First-principles data

| Formula | Space group | System | Theory | Remark | Result |
|---|---|---|---|---|---|
| bare (0001)-oriented cobalt surface | - | ordered monolayer of the carboxylic acid C12H24O3 (R-COOH → RCOO* + ½ H2, R = 11-hydroxyundecyl), 3.81 molecules per nm², 1 per cell | optB88-vdW on rev-vdW-DF2 geometries | this kind of calculation missed its lab check; such changes were mostly too negative; noisy by about 0.05 eV | work function change upon coating -2.38 eV |
| reaction 2 Ta(CH3)3Cl2(g) + 13/4 [AlH(CH3)2]2(g) → Ta2Al(s) + 3/2 Al(CH3)3(g) + 4 Al(CH3)2Cl(g) + 13/2 CH4(g) | - | - | RPBE//rev-vdW-DF2 | this method missed its lab check, putting depositions too far uphill | reaction energy without zero-point or thermal corrections -6.10 eV; reaction free energy at 200 °C with each gas at 1 bar -9.95 eV; reaction free energy at 300 °C with each gas at 1 bar -10.80 eV; reaction free energy at 400 °C with each gas at 1 bar -11.62 eV |
| Ru(Me-amd)2(CO)2 adsorbed on Al-terminated RuAl(100) precovered with 14.9 Al per nm² | - | 1.61 nm² cell, Me-amd: N,N'-dimethylacetamidinate | optB88-vdW//rev-vdW-DF2 | the same calculation in rev-vdW-DF2 missed its lab check on clean surfaces; the surface itself rearranges; the layer is metastable; it binds differently on the clean surface | ΔΔE_ads vs. clean surface (positive = weaker binding) -0.10 eV |
| reaction Ru(acac)2(CO)2* + O* → Ru(CH3C(O)CHC(CH2)O)(acac)(CO)2* + OH* on Ru(10-15) | - | acac: acetylacetonate | RPBE//rev-vdW-DF2 | this method puts whole depositions too far uphill | ΔE of reaction with adsorbates at infinite separation -0.48 eV |
| TiO2/SnO2 superlattice (anatase structure, (001) orientation) | - | 5 and 1 cation planes in turn, stress-free, space group I-4m2, the ideal anatase cell's axes a ≤ b | LDA | not checked against measurements | lattice parameter a 3.764 angstrom; b 3.764 angstrom; unit-cell dimension c 9.709 angstrom; V/Z 34.40 Å^3 |
| a Ge vacancy near the interface of SiO2 on Si0.75Ge0.25(110) strained to Si | - | 8.7 Å into the Si0.75Ge0.25 from interface 1, at a site bonded to 2 Ge + 2 Si, Fermi level at the VBM of Si0.75Ge0.25, against Ge | HSE | one site in one model; not checked against measurements | defect formation energy E_f for q = +2 4.11 eV; defect formation energy E_f for q = +1 3.80 eV; defect formation energy E_f for q = 0 3.62 eV; defect formation energy E_f for q = -1 4.10 eV; defect formation energy E_f for q = -2 4.94 eV; defect formation energy E_f for q = -3 6.15 eV |
| luzonite Ga3AlAs4 | - | B interstitial defect (B(i)), an ordered alloy | r²SCAN | the spin is unsure; a lower state may be missing | number of unpaired spins in charge state +1 0.0; number of unpaired spins in charge state 0 1; number of unpaired spins in charge state -1 0.0; B site-projected magnetic moment inside the PAW augmentation sphere, defect charge 0 0.04 μ_B |
| amorphous Si2N2O surface with 1.7 NH2/nm², 3.4 OH/nm² and 3.4 NH/nm² | - | etch step (*NH)2(*O)Si(OH) + HF(g) → (*NH)2(*O)SiF + H2O(g) (HF replacing OH), at the Si that starts bonded to O at 1.62, O at 1.66, N at 1.70 and N at 1.73 Å, whose 1.62 Å bond breaks, 1.18 nm² cell | HSE06-D3(BJ)//r2SCAN+rVV10 | r2SCAN+rVV10 missed its lab check on barriers; its edge-sharing tetrahedra may be unusually reactive; one patch of a glass that a learned potential made; one site of one small amorphous model; the surface is metastable, as it has a lower form | forward barrier from the adsorbed state 1.57 eV |
| amorphous In-Ga-Zn oxide (In:Ga:Zn = 2:3:1) | - | In atom (bonded to 5 O; to 6 O without the defect; 3.16 Å from the defect) at interstitial H (charge -1; as a hydroxyl; nearest metals In at 2.6 Å, In at 2.7 Å, In at 2.7 Å, In at 2.8 Å and In at 2.9 Å) | HSE06 on r2SCAN geometries | such values missed their lab check, which had only other elements; a learned potential made the glass; it may ionize in a larger cell; metals trap two of the electrons, and in HSE06 such forms are almost never as stable as charge +1; includes a lasting rearrangement of the glass; the sign means little, as η is near 1 | C_Q(¹¹⁵In) 188 MHz |
| β-Si3N4(0001) (NH2: 6.0 nm⁻², NH: 6.0 nm⁻²) | - | band of the wag of NH2 bonded to Hf and Si (the 3rd highest in wavenumber of 4 such; one mode per cell) at the reacting site after the step N-H* + HfI4 → N-HfI3* + HI, 1.5 nm² cell | r2SCAN+rVV10 | the product may have lower forms | contrib. of named motion to band 73 % |
| diamond cubic Si | Fd-3m | Pt on Si's site next to interstitial F, in its lowest form at each charge | HSE | - | (+1/0) donor level above the valence band 0.69 eV; pressure coefficient of ε(+1/0) − E_V 26 meV/GPa; pressure coefficient of E_C − ε(+1/0) -44 meV/GPa |
| gaseous RuO | - | name: ruthenium monoxide | binary-encounter-Bethe (BEB) theory on G0W0 levels//ωB97X-D3(BJ) | not checked against measurements | 50 eV total electron ionisation (EI) cross-section 7.91 Å²; 70 eV total electron ionisation (EI) cross-section 8.31 Å²; 100 eV total electron ionisation (EI) cross-section 8.19 Å²; 200 eV total electron ionisation (EI) cross-section 6.74 Å²; 500 eV total electron ionisation (EI) cross-section 4.11 Å²; 1000 eV total electron ionisation (EI) cross-section 2.53 Å² |
| monoclinic HfO2(001) slab supported on non-crystalline SiO2 | - | Hf atom (bonded to 6 O at 1.99 to 2.24 Å; 2.1 Å from the defect's centre; 1.1 Å into the monoclinic HfO2 from the interface) at an O vacancy (charge +2; 0.6 Å into the amorphous SiO2 from the interface) in a stack | PBEsol ΔSCF on HSE06 geometries | atoms' shifts narrowly missed their lab check; one small model of the interface; the frozen core made Hf's shifts 21% too large in test molecules | XPS binding-energy shift of Hf 4f from the same atom's defect-free value 0.87 eV; initial-state component of the Hf 4f CLS vs. the same atom in the defect-free cell 0.92 eV; Hf 4f chemical shift due to final-state effects, relative to the same atom in the defect-free system -0.05 eV |
| fluorinated m-ZrO2(-111), F areal density 18.0 × 10¹⁴ cm⁻² | - | ligand transfer F* + SiCl3(CH3) → Cl* + SiFCl2(CH3), which hands Cl to a top Zr atom (originally bonded to 5 F and 3 O), 1.33 nm² cell | transition-state theory on ωB97M-V//r2SCAN+rVV10 | r2SCAN+rVV10 missed its lab check on barriers; a higher saddle may lie on the way; the starting site has a lower form; the surface is metastable, as it has a lower form | log10 of the rate per vacant site in s⁻¹ for barrier crossing from the gas phase, 1 Torr and 150 °C -2.8; log10 of the rate per vacant site in s⁻¹ for barrier crossing from the gas phase, 1 Torr and 250 °C -2.2; log10 of the rate per vacant site in s⁻¹ for barrier crossing from the gas phase, 1 Torr and 350 °C -1.8; log10 of the kinetic constant in s⁻¹ for the adsorbed molecule passing over the barrier at 150 °C 2.5; log10 of the kinetic constant in s⁻¹ for the adsorbed molecule passing over the barrier at 250 °C 4.2; log10 of the kinetic constant in s⁻¹ for the adsorbed molecule passing over the barrier at 350 °C 5.3 |
| near-interface V_Ga for SiO2 on polar-face GaN | - | 3.3 Å into the GaN from interface 1, the Ga face, (0001), of GaN against SiO2, at a site bonded to 4 N | HISS | one site in one model; the defect moves or rebonds away from this site; not converged with the cell's size; the same calculation in HSE06 missed its lab check | effective U for charge state +3 0.89 eV |
| a-SrTiO3 | - | reaction Sr-O + HCl → Sr-Cl + H-O of one molecule with one Sr-O bond, at one 2.48 Å bond picked as typical, with the attacked Sr bonded to 6 O, and the leaving O to 1 Ti and 3 Sr at angles of 99°, 110° and 149° to the bond | r2SCAN+rVV10 | this method missed its lab check on reaction energies; a learned potential made the glass; other bonds change too; the search is unsure in glasses with a metal; the molecule falls apart with no barrier; the attacked bond doesn't fully break | product-state energy with the free molecule plus empty glass as the zero of energy (negative = more stable) -0.37 eV |
| amorphous In-Ga-Zn oxide (In:Ga:Zn = 1:3:2) | - | Ga atom (neighbours O at 1.86, 1.89 and 1.94 Å; H at 1.57 Å; nearest metal Ga at 2.78 Å; 1.57 Å from the defect) at an O vacancy holding one H (charge +1; as H on metal; the missing O was bonded to 2 Ga and 1 Zn; nearest metals Ga at 1.8 Å, Zn at 2.0 Å, Ga at 2.8 Å, Zn at 3.3 Å and Ga at 3.5 Å) | r²SCAN | such values missed their lab check; a learned potential made the glass; includes a lasting rearrangement of the glass; the sign means little, as η is near 1 | ⁷¹Ga quadrupole coupling constant (C_Q) -22.6 MHz; electric field gradient asymmetry parameter 0.90 |
| ferroelectric orthorhombic (Pca2_1) Hf0.5Zr0.5O2(111) sandwiched between short-circuited Ir(111) electrodes | - | 6 cation planes thick, ordered alloy, fcc Ir strained to fit the film, abrupt single-domain model, polarization counted from cubic fluorite, with 1 O removed for each outermost cation at its top interface, polarized away from the top interface, at the interface that the polarization points away from | r2SCAN+rVV10 | not checked against measurements | number of contacts from film Zr to electrode Ir, normalized by interface area 17.7 per nm²; min. contact length (film Zr to electrode Ir) 2.62 angstrom; mean interfacial bond length between film Zr and electrode Ir 3.05 angstrom |
| all-amorphous ZrO2-on-Al2O3 stack | - | O atom (bonded to 4 Al at 1.78 to 2.16 Å; 4.9 Å from the defect's centre; 3.3 Å into the amorphous Al2O3 from the interface) at interstitial H (charge +1; 1.8 Å into the amorphous Al2O3 from the interface) in a stack | r2SCAN ΔSCF on HSE06 geometries | atoms' shifts narrowly missed their lab check; one small model of the interface; includes this model's interface dipole | ΔE_B(O 1s) referenced to the average line position inside the a-ZrO2 layer without the defect 1.55 eV |
| a-Ga-Zn-O (cation ratio Ga:Zn = 1:1) | - | Ga atom (bonded to 4 O; 3.37 Å from the defect) at an O vacancy (charge +2; the missing O was bonded to 2 Ga and 1 Zn; nearest metals Ga at 2.0 Å, Ga at 2.1 Å, Zn at 2.5 Å, Ga at 3.3 Å and Ga at 3.4 Å) | r²SCAN | not checked against measurements; a learned potential made the glass; without the cell's charged background, about 0.2 eV higher per unit of positive charge; with the core hole its sign may differ | Ga 1s binding energy shift in the initial-state approximation, relative to the Ga mean in the pristine film 0.79 eV; initial-state contribution to the Ga 1s binding energy shift, referenced to the same atom with no defect present 0.15 eV |
| 4H-SiC | P63mc | Cl on C's site next to Ga on Si's site, 4H polytype, charge -2, on the C site with 4 Si at 1.88 to 1.90 Å and the Si site with 4 C at 1.88 to 1.89 Å | r²SCAN | such values missed their lab check | ΔE_B(C 1s) w.r.t. perfect bulk (initial-state approx., 1 atom, 5.7 Å from defect center) -0.73 eV |
| the gas-phase protolysis HfCl4 + (CH3)2NNH2 → Hf(CH3N(CH3)NH)Cl3 + HCl | - | - | ωB97X-D3(BJ) | - | activation entropy ΔS‡ at 298 K and 1 bar for the singlet pathway from isolated reactants -171.3 J/(mol K); zero-point vibrational energy contribution to the enthalpy of activation from separated reactants along the singlet path -7.3 kJ mol⁻¹ |
| GaP | - | Cd–N defect pair (CdGa–NP), charge -1, C3v symmetry, local vibrational mode: the 2nd highest of 2 | HSE06 at r2SCAN's lattice | - | harmonic mode frequency ω (64-site supercell, Brillouin zone sampled at one point) 452 cm^-1 |
| amorphous HfO2 with 6.7 OH per nm² | - | C atom (in C9H17N2Zr; bonded to H, 2 C and Zr; one of 5 alike) of the adsorbed product of the step O-H* + ZrCp(NMe2)3 → O-Zr(C5H5)(NMe2)2* + HNMe2, coverage 0.84 per nm² | r2SCAN+rVV10 | one small patch, and a learned potential made the glass; the product may have lower forms | d(C–H) 1.08 angstrom; bonded C–C distance 1.41 angstrom; d(C–Zr) 2.62 angstrom; height relative to the topmost heavy atom of the surface before adsorption 2.7 angstrom |